crystal  system  functional  remark  result
CF3 adsorbed on bare NiSi(010), in the setting Pnma, whose b is the shortest axis  coverage 0.89 per nm², intact  vdW-DF2  the thin slab distorts; the surface is metastable, as it has a lower form; at best metastable, as a reacted form is lower in r2SCAN+rVV10  minimum C-Si distance between adsorbate C and surface Si 2.00 Å
CH3CH2CH2CH2 adsorbed on C54-TiSi2(111) with Si termination  -  rev-vdW-DF2  -  nearest surface Si distance from adsorbate C 1.92 Å; d(C–C) in the adsorbate 1.53 Å
SiH2CH2CHCH2 adsorbed on Si-terminated NiSi2(111)  -  rev-vdW-DF2  -  nearest surface Si distance from adsorbate C 1.95 Å; shortest Si(adsorbate)–Si(surface) bond length 2.35 Å; longest C-C bond length in the adsorbate 1.57 Å; d_C–Si of the adsorbed species 1.91 Å; d_Si–H of the adsorbed species 1.50 Å
CH3C(CH2)CH3 adsorbate on a Mo/Si-terminated (110) slab of tetragonal MoSi2  -  rev-vdW-DF2  -  nearest surface Si distance from adsorbate C 1.97 Å; nearest surface Mo distance from adsorbate C 2.57 Å; nearest surface Mo distance from adsorbate H 2.04 Å; d_C–H of the adsorbed species 1.15 Å; longest C-C bond length in the adsorbate 1.53 Å